First-principles data

Formula	System	Method	Remark	Shift of the onset of the O K-edge absorption (relative to the same atom without the defect) [eV]	Shift of the centroid of the O K-edge absorption (relative to the same atom without the defect) [eV]
low-density amorphous InGaZnO₄ (5.53 g/cm³)	O atom (neighbours Ga at 1.87 Å (which has 4 O), In at 2.15 Å (5 O), In at 2.19 Å (5 O); 2.86 Å from the defect) at an O vacancy (charge 0; the missing O was bonded to 3 In; nearest metals In at 1.8 Å, In at 2.3 Å, In at 2.3 Å, Ga at 3.6 Å and Zn at 3.6 Å)	LAK with a full core hole on r2SCAN geometries	such values missed their lab check; a learned potential made the glass	-0.28	0.08